Computed values

| Compound | Space group | Case | Method | Remark | net magnetic moment μ [μB/atom] | lab value |
|---|---|---|---|---|---|---|
| vanadium ditelluride | P-6m2 | -1% biaxial strain in the (0001) plane | r2SCAN | - | 0.33 | - |
| Hf2SnVO8 | Cmm2 | - | PBEsol+SOC | - | 0.08 | - |
| MnNi2Zn4 | R-3m | - | HSE06 | - | 0.80 | - |
| Co4SiGe | P4/mmm | - | HSE06 | doubtful: the cells may be in different spin or electronic states, so their differences needn't come from the stated change | 0.91 | - |
| VPd2Pt | P4/mmm | -2.4% biaxial strain in the (100) plane | r2SCAN | - | 0.34 | - |
| Mn3HgS3Te | Pmm2 | - | optB86b-vdW | not the ground state | 1.86 | - |
| Cu2Sb-type manganese aluminum germanide | - | at 20 GPa | TM | - | 0.66 | MnAlGe (Cu2Sb type, P4/nmm) at ambient pressure: saturation moment per atom = 0.567 μB |
| dicesium plutonium hexachloride | P-3m1 | +1.6% biaxial strain in the (11-20) plane | PBEsol | - | 0.44 | - |
| MnSc2S2Se2 | P1 | - | HSE06 | - | 0.71 | - |
| Fe3GaSn2 | P6/mmm | - | PBEsol+SOC | - | 0.00 | - |
| Sr6AlFeO2 | Fm-3m | -0.5% uniaxial strain along [111] | LDA | - | 0.22 | - |
| MnV4W | F-43m | - | PBEsol | - | 0.28 | - |
| Y2TiIn2 | Immm | - | PBEsol+SOC | doubtful: a missing or small moment may come from starting with too little spin, or none | 0.00 | - |
| Mn3Ge | I4/mmm | - | r2SCAN | not the ground state; doubtful: it relaxed to a cell whose proportions differ from the given one's by over 8% | 2.55 | saturation moment per atom = 0.23 μB (D0_22, 298 K, composition Mn3.4Ge) |
| defect chalcopyrite manganese gallium selenide | - | -1.2% biaxial strain in the (001) plane | LDA | - | 0.71 | - |
| AgCoPd2As2 | P-4m2 | - | PBEsol | - | 0.17 | - |
| CrAg3Se4 | P-43m | - | MS2 | - | 0.18 | - |
| Ba2CrSbO6 | Fm-3m | +0.75% biaxial strain in the (111) plane | PBEsol | - | 0.30 | - |
| La2CrMoO8 | C2 | +2% uniaxial strain along [001] | r2SCAN | - | 0.17 | - |
| rutile MoO2 | P42/mnm | +2.4% shear strain between [110] and [001] | PBEsol | - | 0.62 | - |
| MgMnCu4Si2S8 | Pm | - | DD-r2SCANH | - | 0.31 | - |
| CrGeSTe | R-3m | - | BLYP | - | 1.00 | - |
| Sr2K2NiO2S2 | I4/mmm | on the lattice of Sr2K2NiO2Se2 | r2SCAN+rVV10 | - | 0.21 | - |
| Gd3ScO | Pm-3m | at 6 GPa | WC | not the ground state | 4.28 | - |